Simulation summary

TiTa$_2$W$_4$ in C2/m by EAM (force field) → V/N 16.6 Å³/atom
Cr3W6Ta2 in C2/m by DFT (PBEsol) → V/N 14.9 Å³/atom
Sr$_{12}$Si$_3$GeO$_4$ in Pm, uniaxial strain ε = -1.5% along [001] by DFT (r2SCAN) → V/N 25.6 Å³/atom
LiH3NBr in P21 by MACE-MPA-0+D3(BJ) (machine-learned potential) → V/N 13.0 Å³/atom
strontium trisulfide (SrS$_3$) in Aea2, (001)-plane biaxial strain: -2.4% by SevenNet-l3i5 (machine-learned potential) (remark: doubtful: it relaxed to a cell whose proportions differ from the given one's by over 8%) → V/N 25.5 Å³/atom
KLiAuAs in R3m by DFT (r2SCAN) → V/N 25.1 Å³/atom
CuInBr$_4$ in I-4 by hybrid DFT (HSE06) (remark: doubtful: two programs disagree under PBEsol) → V/N 35.1 Å³/atom
Ag$_2$InSeS$_2$ in Cc, (001)-plane biaxial strain: +2% by MACE-MPA-0 (machine-learned potential) → V/N 26.3 Å³/atom
SrCu4Sn in F-43m by AM05 → V/N 16.1 Å³/atom
InTa$_3$Bi$_5$ in P6/mmm, (10-10)-plane biaxial strain: -2% by CHGNet 0.3.0 (machine-learned potential) → V/N 28.3 Å³/atom
B$_8$P$_6$SbAs in Amm2, uniaxial strain ε = -3.6% along [001] by PET-OMAD-S (machine-learned potential) → V/N 12.2 Å³/atom
MnAu$_8$Cu$_2$ in C2/m by DFT (PBEsol) → V/N 15.8 Å³/atom
Y2Ni2O7 in Fd-3m by DFT (r2SCAN) → V/N 10.7 Å³/atom
LaScAl2O6 in P-3m1, +0.5% uniaxial strain along [11-20] by optB88-vdW → V/N 12.2 Å³/atom
RhPtAgAl in F-43m, P = 5 GPa by hybrid DFT (HSE06) → V/N 14.7 Å³/atom
CoFe6 in R-3m by DFT (r2SCAN) → V/N 9.9 Å³/atom